Computed values

NaTa₃O₈ [No. 72]
functional: r2SCAN meta-GGA
density: 8.70 g/cm³
energy above competing phases: 8 meV/atom
cohesive energy: 6.99 eV/atom

Sr₄Ca₁₁CdO₁₆ [No. 139]
functional: r2SCAN0
density: 4.15 g/cm³
energy above competing phases: 46 meV/atom

Ti₃BeP₂ [No. 62]
functional: r2SCAN+rVV10
density: 4.53 g/cm³
energy above competing phases: -7 meV/atom
cohesive energy: 5.39 eV/atom
states at Fermi level: 0.34 per eV per atom

Ag8Ta(BC4N4)7(CN)4 [R3]
functional: r2SCAN meta-GGA
density: 2.14 g/cm³
energy above competing phases: 626 meV/atom
cohesive energy: 5.55 eV/atom

CaZrMo(PO₄)₃ [No. 161]
functional: r2SCAN+U
density: 3.38 g/cm³
energy above competing phases: 14 meV/atom

PdBe₇Sn₈As₁₆ [No. 82]
functional: r2SCANh
density: 5.36 g/cm³
energy above competing phases: 47 meV/atom

Li2BaSnTe4 [I-42m]
functional: r2SCAN+rVV10
density: 4.85 g/cm³
energy above competing phases: 2 meV/atom
cohesive energy: 3.41 eV/atom

Ge3Si [P-4m2]
functional: r2SCAN+rVV10
density: 4.67 g/cm³
energy above competing phases: 8 meV/atom
cohesive energy: 4.24 eV/atom

Ca7MgTa32O88 [P312], no spin
functional: r2SCAN meta-GGA
density: 7.59 g/cm³
cohesive energy: 7.27 eV/atom

Ni₂CrTe₃ [No. 194]
functional: r2SCAN+rVV10
density: 7.73 g/cm³
energy above competing phases: 76 meV/atom
cohesive energy: 3.73 eV/atom
states at Fermi level: 0.29 per eV per atom

Rh2O3 [R-3c], no spin
functional: r2SCAN meta-GGA
density: 7.97 g/cm³
cohesive energy: 4.77 eV/atom
expt.: Rh2O3 (hexagonal, R-3c): density = 8.2 g/cm³ (298 K)

Ca₅Pt₂ [No. 15]
functional: r2SCAN meta-GGA
density: 4.82 g/cm³
energy above competing phases: -5 meV/atom
cohesive energy: 3.85 eV/atom
states at Fermi level: 0.53 per eV per atom

Ta₅B₂P [No. 140]
functional: r2SCAN meta-GGA
density: 14.58 g/cm³
energy above competing phases: -47 meV/atom
cohesive energy: 7.77 eV/atom
states at Fermi level: 0.17 per eV per atom

Pd₇Te₃ [No. 12]
functional: r2SCAN meta-GGA
density: 10.45 g/cm³
energy above competing phases: 102 meV/atom
cohesive energy: 3.77 eV/atom
states at Fermi level: 0.58 per eV per atom

stannite Cu₂ZnSiTe₄ [No. 121]
functional: r2SCAN meta-GGA
density: 5.71 g/cm³
energy above competing phases: 12 meV/atom
cohesive energy: 3.11 eV/atom
expt.: density = 5.77 g/cm³ (stannite, 300 K, X-ray)

NiV₂Te₂O₁₀ [No. 2]
functional: r2SCAN+U
density: 5.35 g/cm³
energy above competing phases: -9 meV/atom